| compound | symmetry | case | method | remark | result | lab value |
|---|---|---|---|---|---|---|
| Cs2PbCrCl6 | I4/m | Sb-on-Pb substitution, sublattice concentration 1/4 | r2SCAN | - | density of states within about 0.4 eV of the Fermi level 0.162 states/eV per atom; spin polarisation near the Fermi level 99.96 %; net spin moment of the cell 17 μB; largest spin moment on one atom 3.811 μB | - |
| ordered In0.25Ga0.25Al0.5N | I-42m | Mg-on-Al substitution, sublattice concentration 1/8 | AM05 | doubtful: it includes the strain energy of another functional's geometry | substitution energy 2.97 eV | - |
| hawleyite (cadmium sulfide) | - | C-on-S substitution, sublattice concentration 1/16 | r2SCAN | - | calculated widest gap near the Fermi level 0.808 eV; calculated gap between filled and empty levels 0.000 eV | undoped CdS (sphalerite, F-43m): band gap 2.42 eV (298 K) |
| VH4O2ICl | Cm | - | PBEsol+SOC | not the ground state | net magnetic moment 0.33 μB per atom | - |
| Mo4InGeC2 | P-6m2 | N-on-C substitution, sublattice concentration 1/8 | r2SCAN | - | lattice constant a 3.142 Å; lattice constant c 13.07 Å; mean distance from the doped site to its 6 nearest neighbours 2.119 Å; change in volume per atom 0.076 % | - |
| Pt3SSe2Te3 | Cm | neutral Se-on-Te antisite defect (site 1 of 3), 27-site supercell, all Δμ = 0 relative to the elemental phases | PET-OMAD-S (machine-learned potential) | doubtful: it includes the strain energy of another functional's geometry | formation energy -0.03 eV | - |
| ordered ZnS0.5Se0.5 | P1 | Al-on-Zn substitution (site 3 of 8), sublattice concentration 1/16 | r2SCAN | - | lattice constant a 3.961 Å; lattice constant b 7.507 Å; lattice constant c 12.12 Å; mean distance from the doped site to its 4 nearest neighbours 2.338 Å; change in volume per atom 1.149 % | - |
| Mg5Rh2Pt | Pbam | Ni-on-Pt substitution, sublattice concentration 1/4 | PBEsol | - | density of states within about 0.4 eV of the Fermi level 0.404 states/eV per atom | - |
| SrSnS2 | P21/m | (100) surface, 8.4 Å film | HISS | - | calculated smallest direct gap 2.267 eV | - |
| ordered Zr0.5Ti1.5N(010) surface | Amm2 | slab thickness = 6.9 Å | r2SCAN+SOC | - | surface energy 2.25 J/m² | - |
| Ca2ZrO4(010) surface | Pbam | slab thickness = 4.9 Å | MACE-MPA-0 (machine-learned potential) | - | surface energy 1.08 J/m² | - |
| Au3Sb2 | - | (0001) slab, thickness ~8 Å, Cu replacing the outermost Au atoms | HSE06 | doubtful | density of states within about 0.2 eV of the Fermi level 0.388 states/eV per atom | - |
| Ti2TaC2N(10-10) surface | P-3m1 | slab thickness = 5.3 Å | r2SCAN | - | work function 4.15 eV | - |
| thallium gallium diselenide(100) surface | I4/mcm | slab thickness = 8.0 Å | SevenNet-0 (machine-learned potential) | - | surface energy 0.09 J/m² | - |
| HfPtS2Se2 | P3m1 | neutral F interstitial, 24-atom cell | rVV10 | - | calculated widest gap near the Fermi level 0.828 eV; calculated gap between filled and empty levels 0.000 eV | - |
| InAlAsSb | R3m | (11-20) surface, 4.3 Å film | HISS | - | calculated band gap 2.31 eV | - |
| ScPdSn | P-62m | - | TM | - | reflectance at 589 nm 52.52 %; refractive index at 589 nm 3.731; extinction coefficient at 589 nm 3.009; refractive index at 193 nm 1.244; extinction coefficient at 193 nm 2.116 | - |
| MgLa2Co2 | Immm | - | MACE-MPA-0 (machine-learned potential) | doubtful: it relaxed to a cell whose proportions differ from the given one's by over 8% | shear modulus (Hill average) 10.76 GPa; Young's modulus (Hill average) 29.92 GPa; Poisson's ratio (Hill average) 0.390; longitudinal speed of sound in a polycrystal 3.102 km/s; transverse speed of sound in a polycrystal 1.318 km/s; elastic Debye temperature 157.1 K | - |
| BaMgAu(10-10) surface | P-62m | slab thickness = 14.0 Å | rMS-RPBEl | doubtful: it includes the strain energy of another functional's geometry | surface energy 0.52 J/m² | - |
| Pt5Zn3 | Cmmm | neutral Zn-on-Pt antisite defect (site 1 of 3), supercell of 32 atoms | PBEsol | - | density of states within about 0.4 eV of the Fermi level 0.449 states/eV per atom | - |
| Rb2CaZnF6 | Fm-3m | Br-on-F substitution, sublattice concentration 1/24 | AM05 | doubtful: it includes the strain energy of another functional's geometry | substitution energy 3.38 eV | - |
| Zr5GaCd2 | I4/mcm | - | TM | doubtful: it includes the strain energy of another functional's geometry | formation energy -0.22 eV per atom | - |
| LaGa3Al(100) surface | I4mm | slab thickness = 4.5 Å | LDA | - | work function 4.46 eV | - |
| tetracalcium trialuminate | I-43m | In-on-Ca substitution, sublattice concentration 1/8 | r2SCAN | - | substitution energy 4.64 eV | - |
| TaNb6MoC4 | P3m1 | neutral N interstitial defect, 48-site supercell, all Δμ = 0 relative to the elemental phases | HSE06 | doubtful: it includes the strain energy of another functional's geometry | formation energy -2.09 eV | - |
| NbW3Se5Te3 | P1 | Cl substituting for Se (site 5 of 5), 1 in 10 | HSE06 | - | density of states within about 0.4 eV of the Fermi level 0.269 states/eV per atom | - |
| K4BeP2 | R-3m | - | PET-MAD-S 1.6 (machine-learned potential) | - | formation energy -0.52 eV per atom | - |
| Pd2Te3 | R-3m | - | LDA | - | density of states within about 0.4 eV of the Fermi level 0.564 states/eV per atom | - |
| orthorhombic-I hafnium oxide(010) surface | Pbca | slab thickness = 10.0 Å | HSE06 | - | mean distance to the nearest neighbour 2.051 Å; distance between the film's outermost nuclei 9.201 Å; shortest distance between two atoms 1.967 Å | - |
| La3Pt2NiIn3 | P31m | neutral Ni-on-Pt antisite defect, 27-site supercell, all Δμ = 0 relative to the elemental phases | r2SCAN+rVV10 | - | formation energy 1.92 eV | - |
| Ag2BiSbSe4(110) surface | Imma | slab thickness = 14.3 Å | SG4 | - | ionization potential 4.21 eV | - |
| RbAg2Cl3(010) surface | Immm | slab thickness = 8.2 Å | HSEsol | - | calculated band gap 3.60 eV | - |